Compound	Symmetry	Case	Method	Result
NbRu2Zn	Fm-3m	-	LAK	density of states within about 0.2 eV of the Fermi energy 0.799 states/eV per atom; Fermi velocity averaged over the Fermi surface 3.844 10⁵ m/s
Na6CdSn2	C2/m	at 4 GPa	r²SCAN	density of states within about 0.2 eV of the Fermi energy 0.099 states/eV per atom
Mo5W4Al	P4/mmm	-	LDA	density of states within about 0.2 eV of the Fermi energy 0.702 states/eV per atom
WCo2Zn	P4/mmm	-2.4% (001) biaxial strain	LDA	density of states within about 0.2 eV of the Fermi energy 0.768 states/eV per atom; Fermi velocity averaged over the Fermi surface 3.758 10⁵ m/s; avg. in-plane stress (+ = tension) -8.327 GPa